Calculated properties

compound & space group & system & theory & remark & change of the net moment by a vacancy [μB] \\
\hline
Dy2Pd4Ga3 & Cmce & neutral Ga vacancy & DFT-r2SCAN & 4f moments left out & 0.00 \\